HSE06 on r2SCAN geometries predicts that an In atom (bonded to 6 O; 3.97 Å from the defect) at interstitial H (charge -1; as H on metal; nearest metals In at 1.8 Å, In at 2.3 Å, In at 2.5 Å, In at 3.1 Å and In at 3.1 Å) in amorphous In-Zn-O with In:Zn = 5:1 (remark: such values missed their lab check, which had only other elements; a learned potential made the glass; usually not the lowest form at this charge; includes a lasting rearrangement of the glass) has a C_Q(¹¹⁵In) of 327 MHz.